## gas-phase reaction of Ir(C2H4)(acac) with CH4 to give IrH(C2H4)(acac)(CH3), acac: acetylacetonate
ωB97X-D3(BJ) results
q(Ir) (Hirshfeld, reactant 1): 0.18 e
internuclear distance of the reacting C–H bond in the second reactant: 1.10 Å
C-H Mayer BO (reacting bond, reactant 2): 1.00
Hirshfeld charge of the carbon atom in the second reactant: -0.17 e

## oxidative addition reaction IrH(PF3)3 + CH3OH → IrH2(CH3O)(PF3)3 in the gas phase
ωB97X-D3(BJ) results
q(Ir) (Hirshfeld, reactant 1): -0.23 e
internuclear distance of the reacting O–H bond in the second reactant: 0.96 Å
O-H Mayer BO (reacting bond, reactant 2): 0.98
Hirshfeld charge of the oxygen atom in the second reactant: -0.26 e